First-principles data

Q: What does r2SCAN+rVV10 give for Cs3BP2 [C2/c]?
A: The frequency of the highest phonon mode is 1169 cm-1, the maximum ω$_{LO}$(Γ) is 1169 cm-1, the average phonon frequency ⟨ω⟩ is 190 cm-1, the Θ$_D$ from the first moment of the phonon DOS is 365 K, the largest gap in the vibrational density of states (VDOS) is 632 cm-1 and the zero-point vibrational energy (ZPVE) is 35.4 meV per atom.

Task: estimate the r2SCAN+U result for Ca1 Fe2 O14 P4 [P$\bar{1}$, #2].
Answer: frequency of the highest phonon mode 1282 cm-1, maximum ω$_{LO}$(Γ) 1280 cm-1, average phonon frequency ⟨ω⟩ 501 cm-1, Θ$_D$ from the first moment of the phonon DOS 961 K, largest gap in the vibrational density of states (VDOS) 179 cm-1 and zero-point vibrational energy (ZPVE) 93.2 meV per atom

Q: What does r2SCAN meta-GGA give for calcium ferrite-type CaAl$_2$O$_4$ [Pnma, #62]?
A: The frequency of the highest phonon mode is 812 cm-1, the maximum ω$_{LO}$(Γ) is 812 cm-1, the average phonon frequency ⟨ω⟩ is 441 cm-1, the Θ$_D$ from the first moment of the phonon DOS is 846 K, the largest gap in the vibrational density of states (VDOS) is 0 cm-1 and the zero-point vibrational energy (ZPVE) is 82.0 meV per atom.

Q: What does r2SCAN meta-GGA give for Ga1 O12 Ru2 Sr6 [C2/m, #12] (remark: may be too low, without LO-TO splitting)?
A: The frequency of the highest phonon mode is 773 cm-1.

Q: What does r2SCAN meta-GGA give for ThOs4As12 [Im-3]?
A: The frequency of the highest phonon mode is 314 cm-1, the average phonon frequency ⟨ω⟩ is 186 cm-1, the Θ$_D$ from the first moment of the phonon DOS is 357 K, the largest gap in the vibrational density of states (VDOS) is 0 cm-1, the zero-point vibrational energy (ZPVE) is 34.6 meV per atom and the specific heat at constant volume at 298 K is 0.208 J/g·K.

Task: estimate the r2SCAN meta-GGA result for Y2Te4O11 [C2/c].
Answer: frequency of the highest phonon mode 817 cm-1, maximum ω$_{LO}$(Γ) 817 cm-1, average phonon frequency ⟨ω⟩ 332 cm-1, Θ$_D$ from the first moment of the phonon DOS 636 K, largest gap in the vibrational density of states (VDOS) 79 cm-1 and zero-point vibrational energy (ZPVE) 61.7 meV per atom

Task: estimate the r2SCAN meta-GGA result for Bi1 O6 Sr2 V1 [Cmc2$_1$, #36].
Answer: frequency of the highest phonon mode 875 cm-1, maximum ω$_{LO}$(Γ) 875 cm-1, average phonon frequency ⟨ω⟩ 318 cm-1, Θ$_D$ from the first moment of the phonon DOS 611 K, largest gap in the vibrational density of states (VDOS) 223 cm-1 and zero-point vibrational energy (ZPVE) 59.2 meV per atom

Task: estimate the r2SCAN meta-GGA result for samarium(III) nitride (SmN) [Fm$\bar{3}$m, #225] (remark: has imaginary modes; may be too low, without LO-TO splitting).
Answer: frequency of the highest phonon mode 562 cm-1

Q: What does r2SCAN meta-GGA give for Zr5Ga3 [P63/mcm]?
A: The frequency of the highest phonon mode is 244 cm-1, the average phonon frequency ⟨ω⟩ is 150 cm-1, the Θ$_D$ from the first moment of the phonon DOS is 288 K, the largest gap in the vibrational density of states (VDOS) is 0 cm-1, the zero-point vibrational energy (ZPVE) is 28.0 meV per atom and the specific heat at constant volume at 298 K is 0.286 J/g·K.

Q: What does r2SCAN meta-GGA give for As2 Be2 Mg1 [P$\bar{3}$m1, #164]?
A: The frequency of the highest phonon mode is 544 cm-1, the maximum ω$_{LO}$(Γ) is 506 cm-1, the average phonon frequency ⟨ω⟩ is 269 cm-1, the Θ$_D$ from the first moment of the phonon DOS is 516 K, the largest gap in the vibrational density of states (VDOS) is 45 cm-1 and the zero-point vibrational energy (ZPVE) is 50.1 meV per atom.

Q: What does r2SCAN meta-GGA give for O11 Ti4 Y2 [C2/c, #15]?
A: The frequency of the highest phonon mode is 851 cm-1, the maximum ω$_{LO}$(Γ) is 849 cm-1, the average phonon frequency ⟨ω⟩ is 380 cm-1, the Θ$_D$ from the first moment of the phonon DOS is 730 K, the largest gap in the vibrational density of states (VDOS) is 0 cm-1 and the zero-point vibrational energy (ZPVE) is 70.7 meV per atom.

Q: What does r2SCAN meta-GGA give for calcium vanadate fluoride (Ca$_5$V$_3$O$_{12}$F) [P$\bar{1}$, #2]?
A: The frequency of the highest phonon mode is 937 cm-1, the maximum ω$_{LO}$(Γ) is 937 cm-1, the average phonon frequency ⟨ω⟩ is 363 cm-1, the Θ$_D$ from the first moment of the phonon DOS is 697 K, the largest gap in the vibrational density of states (VDOS) is 339 cm-1 and the zero-point vibrational energy (ZPVE) is 67.6 meV per atom.